orthorhombic InGaPAs (P2221, no. 17)
functional: PBEsol
G_VRH: 36.45 GPa
isotropic Young's modulus in the Voigt–Reuss–Hill (VRH) scheme: 92.71 GPa
isotropic Poisson ratio (VRH): 0.272
Vickers hardness (empirical model): 5.505 GPa
v_L (polycrystal): 4.806 km s⁻¹

orthorhombic Ta5Ru (Cmmm, no. 65)
functional: PET-OMat-S (machine-learned potential)
G_VRH: 59.95 GPa
isotropic Young's modulus in the Voigt–Reuss–Hill (VRH) scheme: 164.2 GPa
isotropic Poisson ratio (VRH): 0.369
v_L (polycrystal): 4.250 km s⁻¹
transverse sound velocity v_t of the polycrystalline aggregate: 1.936 km s⁻¹
Debye temperature from elastic wave velocities: 250.7 K

post-perovskite magnesium metagermanate (Cmcm, no. 63)
functional: r2SCAN
G_VRH: 74.59 GPa
isotropic Young's modulus in the Voigt–Reuss–Hill (VRH) scheme: 198.0 GPa
isotropic Poisson ratio (VRH): 0.327
v_L (polycrystal): 7.405 km s⁻¹
transverse sound velocity v_t of the polycrystalline aggregate: 3.754 km s⁻¹
measured: MgGeO3 (ilmenite structure, R-3): longitudinal speed of sound 7.97 km/s (polycrystal), transverse speed of sound 4.21 km/s (polycrystal)

rhombohedral Ag3TaSSe3 (R3m, no. 160)
functional: PET-MAD-S 1.6+D3(BJ) (machine-learned potential)
G_VRH: 8.18 GPa
isotropic Young's modulus in the Voigt–Reuss–Hill (VRH) scheme: 21.93 GPa
single-crystal elastic constant C11: 31.38 GPa
single-crystal elastic constant C12: 14.60 GPa
single-crystal elastic constant C13: 20.08 GPa
single-crystal elastic constant C33: 35.03 GPa

tetragonal SrPbSe2 (P4/mmm, no. 123)
functional: PET-OMAD-S (machine-learned potential)
G_VRH: 24.08 GPa
isotropic Young's modulus in the Voigt–Reuss–Hill (VRH) scheme: 61.53 GPa
isotropic Poisson ratio (VRH): 0.277
v_L (polycrystal): 3.481 km s⁻¹
transverse sound velocity v_t of the polycrystalline aggregate: 1.932 km s⁻¹
Debye temperature from elastic wave velocities: 208.2 K

orthorhombic Ga2In3As3Sb2 (Imm2, no. 44)
functional: PBEsol
G_VRH: 26.22 GPa
isotropic Young's modulus in the Voigt–Reuss–Hill (VRH) scheme: 67.55 GPa
isotropic Poisson ratio (VRH): 0.288
Vickers hardness (empirical model): 3.959 GPa
v_L (polycrystal): 3.973 km s⁻¹
transverse sound velocity v_t of the polycrystalline aggregate: 2.166 km s⁻¹

monoclinic InGaY4As6 (Cm, no. 8)
functional: MACE-MPA-0 (machine-learned potential)
G_VRH: 13.87 GPa
isotropic Young's modulus in the Voigt–Reuss–Hill (VRH) scheme: 38.06 GPa
isotropic Poisson ratio (VRH): 0.372
v_L (polycrystal): 3.821 km s⁻¹
transverse sound velocity v_t of the polycrystalline aggregate: 1.724 km s⁻¹
Debye temperature from elastic wave velocities: 187.6 K

trigonal Zr3S3SeTe2 (P31m, no. 157)
functional: rVV10
G_VRH: 19.92 GPa
isotropic Young's modulus in the Voigt–Reuss–Hill (VRH) scheme: 49.63 GPa
single-crystal elastic constant C11: 97.18 GPa
single-crystal elastic constant C12: 22.54 GPa
single-crystal elastic constant C13: 11.31 GPa
single-crystal elastic constant C33: 39.32 GPa

monoclinic Y6P3TeSe2 (C2/m, no. 12)
functional: PET-MAD-S 1.6 (machine-learned potential)
G_VRH: 41.90 GPa
isotropic Young's modulus in the Voigt–Reuss–Hill (VRH) scheme: 103.5 GPa
isotropic Poisson ratio (VRH): 0.235
v_L (polycrystal): 4.848 km s⁻¹
transverse sound velocity v_t of the polycrystalline aggregate: 2.852 km s⁻¹
Debye temperature from elastic wave velocities: 324.0 K

tetragonal HfNbO4 (I41md, no. 109)
functional: PET-OMat-S (machine-learned potential)
G_VRH: 81.41 GPa
isotropic Young's modulus in the Voigt–Reuss–Hill (VRH) scheme: 216.1 GPa
single-crystal elastic constant C11: 417.9 GPa
single-crystal elastic constant C12: 38.34 GPa
single-crystal elastic constant C13: 151.9 GPa
single-crystal elastic constant C33: 360.6 GPa

rhombohedral Sc3N2 (R-3m, no. 166)
functional: PET-OMat-S (machine-learned potential)
G_VRH: 35.33 GPa
isotropic Young's modulus in the Voigt–Reuss–Hill (VRH) scheme: 96.14 GPa
single-crystal elastic constant C11: 265.4 GPa
single-crystal elastic constant C12: 70.39 GPa
single-crystal elastic constant C13: 36.65 GPa
single-crystal elastic constant C33: 224.6 GPa

AgHg2GaTe4 (I-42m)
functional: LDA
G_VRH: 16.69 GPa
isotropic Young's modulus in the Voigt–Reuss–Hill (VRH) scheme: 45.03 GPa
single-crystal elastic constant C11: 63.76 GPa
single-crystal elastic constant C12: 43.03 GPa
single-crystal elastic constant C13: 43.14 GPa
single-crystal elastic constant C33: 61.78 GPa

trigonal RbCdInF6 (P312, no. 149)
functional: SevenNet-l3i5 (machine-learned potential)
G_VRH: 10.51 GPa
isotropic Young's modulus in the Voigt–Reuss–Hill (VRH) scheme: 27.86 GPa
single-crystal elastic constant C11: 56.29 GPa
single-crystal elastic constant C12: 33.59 GPa
single-crystal elastic constant C13: 15.71 GPa
single-crystal elastic constant C33: 25.78 GPa

Hf3TaC4 (P4/mmm)
functional: PET-MAD-S 1.6 (machine-learned potential)
G_VRH: 168.2 GPa
isotropic Young's modulus in the Voigt–Reuss–Hill (VRH) scheme: 405.3 GPa
single-crystal elastic constant C11: 444.3 GPa
single-crystal elastic constant C12: 167.2 GPa
single-crystal elastic constant C13: 75.39 GPa
single-crystal elastic constant C33: 537.5 GPa

orthorhombic Sc4NSe3 (Cmmm, no. 65)
functional: MACE-MPA-0 (machine-learned potential)
G_VRH: 58.59 GPa
isotropic Young's modulus in the Voigt–Reuss–Hill (VRH) scheme: 144.9 GPa
isotropic Poisson ratio (VRH): 0.236
v_L (polycrystal): 5.867 km s⁻¹
transverse sound velocity v_t of the polycrystalline aggregate: 3.447 km s⁻¹
Debye temperature from elastic wave velocities: 433.0 K

cubic VPtAl (F-43m, no. 216)
functional: PBEsol
G_VRH: 66.98 GPa
isotropic Young's modulus in the Voigt–Reuss–Hill (VRH) scheme: 177.7 GPa
single-crystal elastic constant C11: 237.6 GPa
single-crystal elastic constant C12: 137.8 GPa
single-crystal elastic constant C44: 81.56 GPa
isotropic Poisson ratio (VRH): 0.327

hexagonal Sr2CaI6 (P-62m, no. 189)
functional: PBEsol
G_VRH: 11.23 GPa
isotropic Young's modulus in the Voigt–Reuss–Hill (VRH) scheme: 29.90 GPa
single-crystal elastic constant C11: 43.41 GPa
single-crystal elastic constant C12: 28.08 GPa
single-crystal elastic constant C13: 22.45 GPa
single-crystal elastic constant C33: 36.56 GPa

tetragonal BaCaLa2Ir (P4/mmm, no. 123)
functional: PET-OMAD-S (machine-learned potential)
G_VRH: 18.55 GPa
isotropic Young's modulus in the Voigt–Reuss–Hill (VRH) scheme: 47.47 GPa
single-crystal elastic constant C11: 87.09 GPa
single-crystal elastic constant C12: 28.58 GPa
single-crystal elastic constant C13: 13.67 GPa
single-crystal elastic constant C33: 52.29 GPa

orthorhombic TaNb3Pt4 (Fmm2, no. 42)
functional: PET-OMAD-S (machine-learned potential)
G_VRH: 102.8 GPa
isotropic Young's modulus in the Voigt–Reuss–Hill (VRH) scheme: 268.8 GPa
highest phonon frequency at q = 0 for the cell used in the calculation: 239.1 cm-1
mixing energy relative to NbPt and TaPt in the Pmma structure: -2.127 meV per atom
isotropic Poisson ratio (VRH): 0.307
v_L (polycrystal): 4.779 km s⁻¹

orthorhombic PtRh (Pmmn, no. 59)
functional: PET-OMAD-S (machine-learned potential)
G_VRH: 124.1 GPa
isotropic Young's modulus in the Voigt–Reuss–Hill (VRH) scheme: 324.1 GPa
isotropic Poisson ratio (VRH): 0.306
v_L (polycrystal): 5.048 km s⁻¹
transverse sound velocity v_t of the polycrystalline aggregate: 2.670 km s⁻¹
Debye temperature from elastic wave velocities: 366.8 K

trigonal Ga5AlN2As4 (P3m1, no. 156)
functional: PBEsol
G_VRH: 35.96 GPa
isotropic Young's modulus in the Voigt–Reuss–Hill (VRH) scheme: 94.24 GPa
single-crystal elastic constant C11: 121.9 GPa
single-crystal elastic constant C12: 67.20 GPa
single-crystal elastic constant C13: 47.36 GPa
single-crystal elastic constant C33: 182.2 GPa

monoclinic At2Cl (C2, no. 5)
functional: LDA
G_VRH: 5.85 GPa
isotropic Young's modulus in the Voigt–Reuss–Hill (VRH) scheme: 15.57 GPa
isotropic Poisson ratio (VRH): 0.331

TaNb2Co6Ga3 (Immm)
functional: MACE-MPA-0 (machine-learned potential)
G_VRH: 56.02 GPa
isotropic Young's modulus in the Voigt–Reuss–Hill (VRH) scheme: 154.7 GPa
highest phonon frequency at q = 0 for the cell used in the calculation: 241.8 cm-1
mixing energy relative to TaCo2Ga and NbCo2Ga in the Fm-3m structure: -2.116 meV per atom
isotropic Poisson ratio (VRH): 0.381
v_L (polycrystal): 5.428 km s⁻¹

Hf2TiIr9 (P-3m1)
functional: PET-OMAD-S (machine-learned potential)
G_VRH: 157.7 GPa
isotropic Young's modulus in the Voigt–Reuss–Hill (VRH) scheme: 398.3 GPa
highest phonon frequency at q = 0 for the cell used in the calculation: 235.3 cm-1
mixing energy relative to TiIr3 and HfIr3 in the Pm-3m structure: 7.914 meV per atom
isotropic Poisson ratio (VRH): 0.263
v_L (polycrystal): 4.949 km s⁻¹